DFT results

At the r²SCAN level, SrScO₅As (#15) (for T = 300 K) shows a frequency below which heat is carried in 100 nm grains (50%) of 94 cm-1 and a frequency below which heat is carried in 100 nm grains (90%) of 558 cm-1.
According to r²SCAN, Mg₃Eu₂H₁₀ (#12) has an energy above hull of 14 meV/atom, a cohesive energy of 2.62 eV/atom and a density of 3.89 g/cm³.
At the r²SCAN level, ordered FeSe₀.₅S₁.₅ (#6) shows a highest polar longitudinal frequency of 448 cm-1.
According to r²SCAN, ordered Mg₀.₅Zn₀.₅S (#8) (for T = 300 K) has a median free path (heat carriers) of 130 nm, a median speed (heat carriers) of 3.0 km/s and a median lifetime (heat carriers) of 42 ps.